Simulation summary

* low-density amorphous InGaZnO4 (5.53 g/cm³), In atom (with a share of the trapped electrons; neighbours O at 2.14, 2.21, 2.22 and 2.56 Å; nearest metal Ga at 2.65 Å; 1.84 Å from the defect) at an O vacancy (charge 0; the missing O was bonded to 2 In and 1 Ga; nearest metals Ga at 1.8 Å, In at 1.8 Å, In at 2.7 Å, Ga at 2.9 Å and Zn at 3.3 Å): HSE06 ΔSCF on r²SCAN geometries (remark: not checked against measurements; a learned potential made the glass) ΔBE(In 3d) relative to the In mean in the defect-free film -0.61 eV